DFT results

hydroxylated monoclinic HfO2(-111), with 2.3 terminal OH and 2.3 bridging OH per nm², O atom (bonded to H and S; donating an H bond to O) of intact adsorbed MeSO3H, coverage 0.76 per nm²
functional: HSE06 ΔSCF on r2SCAN+rVV10 geometries
remark: its lab check passed, but had no case like this; at best metastable, as a reacted form is lower
core-level O 1s binding energy (from the vacuum level of the adsorbate-free surface, calibrated to one measured line): 539.92 eV
core-level O 1s binding-energy shift (relative to the substrate's own line): 4.72 eV

Ge dangling bond (backed by two Si and one Ge) with added H near the interface of SiO2 on relaxed Si0.75Ge0.25(001), distance from interface 1 into the Si0.75Ge0.25: 1.4 Å
functional: r²SCAN
remark: one site in one model; a lower structure may be missing; the same calculation in HSE06 missed its lab check
binding energy (positive if bound) relative to interstitial H 8.6 Å into the Si0.75Ge0.25 (Fermi level at the VBM of Si0.75Ge0.25): 1.93 eV
binding energy (positive if bound) relative to interstitial H 8.6 Å into the Si0.75Ge0.25 (Fermi level at mid-gap of Si0.75Ge0.25): 2.24 eV
binding energy (positive if bound) relative to interstitial H 8.6 Å into the Si0.75Ge0.25 (Fermi level at the CBM of Si0.75Ge0.25): 1.78 eV

gas-phase dissociative ionization e⁻ + Hf(NMe2)3(OH) → Hf(NMe2)2(OH)⁺ + NMe2 + 2 e⁻
functional: r2SCAN-D4//ωB97X-D3(BJ)
remark: not checked against measurements
thermochemical threshold energy at 0 K: 9.42 eV

amorphous InGaZnO_x (In/Ga/Zn molar ratio 2/1/3), O atom (bonded to 4 In; 2.73 Å from the defect) at an O vacancy holding two H (charge +2; as one H on metal and a hydroxyl; the missing O was bonded to 1 In and 2 Zn; nearest metals Zn at 1.9 Å, In at 2.2 Å, Zn at 2.4 Å, In at 3.1 Å and Zn at 3.6 Å)
functional: r²SCAN
remark: such values missed their lab check; a learned potential made the glass
quadrupole coupling C_Q of ¹⁷O: -2.59 MHz
field-gradient asymmetry η: 0.23

β-Si3N4(0001) with 6.0 NH2 and 6.0 NH per nm², band of the umbrella of CH3 bonded to Si (3 modes per cell) at the reacting site after the step N-H* + SiMe3Cl → N-SiMe3* + HCl, 1.5 nm² cell
functional: GGA-PBEsol
remark: such values missed their lab check in r2SCAN+rVV10; the product may have lower forms
harmonic wavenumber (intensity-weighted mean): 1198 cm-1

amorphous InGaZnO_x (In/Ga/Zn molar ratio 2/3/1), O atom (neighbours Ga at 1.96 Å (which has 3 O), Zn at 1.97 Å (4 O), Ga at 2.03 Å (5 O), In at 2.19 Å (5 O); 2.45 Å from the defect) at an O vacancy (charge +1; the missing O was bonded to 1 In and 2 Ga; nearest metals Ga at 1.8 Å, In at 2.3 Å, Ga at 2.6 Å, Ga at 3.4 Å and Ga at 3.8 Å)
functional: r²SCAN
remark: a learned potential made the glass; this form is never the stable one in HSE06
net s spin on the atom (in its PAW sphere): 0.017 electrons
net p spin on the atom (in its PAW sphere): 0.063 electrons

substrate-free Hf0.5Zr0.5O2 film 6 cation layers thick, cut parallel to the (110) plane of the tetragonal P42/nmc crystal, 2 HCl adsorbed on each side of the slab per 26 Å² cell, Hf and Zr on alternating planes, indexed to a 3.6 × 3.6 × 5.2 Å bulk cell
functional: one-shot HSE06 on r2SCAN+rVV10 orbitals and geometries
remark: this method missed its lab check; it may have no barrier to the lower form; sensitive to the arrangement of H; only metastable; the k-mesh can miss a band edge
ionisation energy (from the bulk band edge, mean of both faces): 9.59 eV

bare Ru(0001) surface, reaction TiCl4 → TiCl3* + Cl* at a full inhibitor layer of bis(dimethylamino)dimethylsilane (bound by SiMe2(NMe2)2 → SiC6H17N2* + ½ H2; 1.9 per nm²), in-plane cell area 1.57 nm², pressure of the gas 10 Pa
functional: transition-state theory on rev-vdW-DF2//r2SCAN+rVV10
remark: not checked against measurements; from a constrained structure, not a true saddle; the adsorbed precursor is ionized, so this holds only at about one per cell; the inhibitors move aside, over an unknown barrier; the rate leaves out the wait in a deeper state, so may be far too fast; the top may be a constrained point on the way into the layer; with estimated vibrations
log10 of the rate constant of the reaction from the adsorbed state in s⁻¹ (250 °C): 9.0